Calculated properties

Compound, System, Method, Remark, Result
gaseous RhF5, name: rhodium pentafluoride, binary-encounter-Bethe (BEB) theory on G0W0 levels//ωB97X-D3(BJ), not checked against measurements, total cross section for ionization by electron impact at 15 eV 0.0979 Å²; total cross section for ionization by electron impact at 20 eV 1.47 Å²; total cross section for ionization by electron impact at 30 eV 4.69 Å²; total cross section for ionization by electron impact at 50 eV 8.19 Å²; total cross section for ionization by electron impact at 70 eV 9.70 Å²; total cross section for ionization by electron impact at 100 eV 10.5 Å²
gaseous CrF5, name: chromium pentafluoride, binary-encounter-Bethe (BEB) theory on G0W0 levels//ωB97X-D3(BJ), not checked against measurements, total cross section for ionization by electron impact at 15 eV 0.0222 Å²; total cross section for ionization by electron impact at 20 eV 1.11 Å²; total cross section for ionization by electron impact at 30 eV 3.86 Å²; total cross section for ionization by electron impact at 50 eV 6.91 Å²; total cross section for ionization by electron impact at 70 eV 8.31 Å²; total cross section for ionization by electron impact at 100 eV 9.07 Å²
gaseous MoOF4, name: tetrafluorooxomolybdenum, binary-encounter-Bethe (BEB) theory on G0W0 levels//ωB97X-D3(BJ), not checked against measurements, total cross section for ionization by electron impact at 15 eV 0.0243 Å²; total cross section for ionization by electron impact at 20 eV 1.35 Å²; total cross section for ionization by electron impact at 30 eV 4.36 Å²; total cross section for ionization by electron impact at 50 eV 7.63 Å²; total cross section for ionization by electron impact at 70 eV 9.08 Å²; total cross section for ionization by electron impact at 100 eV 9.81 Å²
gaseous WO2H2, name: dihydridodioxotungsten, binary-encounter-Bethe (BEB) theory on G0W0 levels//ωB97X-D3(BJ), not checked against measurements, total cross section for ionization by electron impact at 15 eV 0.634 Å²; total cross section for ionization by electron impact at 20 eV 2.60 Å²; total cross section for ionization by electron impact at 30 eV 5.23 Å²; total cross section for ionization by electron impact at 50 eV 7.49 Å²; total cross section for ionization by electron impact at 70 eV 8.18 Å²; total cross section for ionization by electron impact at 100 eV 8.23 Å²
gaseous NbF2Cl3, name: trichlorodifluoroniobium, binary-encounter-Bethe (BEB) theory on Hartree-Fock orbitals with an ωB97M-V threshold, not checked against measurements, total cross section for ionization by electron impact at 15 eV 0.741 Å²
gaseous GeCl(OH)3, name: chlorotrihydroxygermane, binary-encounter-Bethe (BEB) theory on G0W0 levels//ωB97X-D3(BJ), not checked against measurements, total cross section for ionization by electron impact at 15 eV 0.953 Å²; total cross section for ionization by electron impact at 20 eV 3.34 Å²; total cross section for ionization by electron impact at 30 eV 7.10 Å²; total cross section for ionization by electron impact at 50 eV 10.6 Å²; total cross section for ionization by electron impact at 70 eV 11.6 Å²; total cross section for ionization by electron impact at 100 eV 11.7 Å²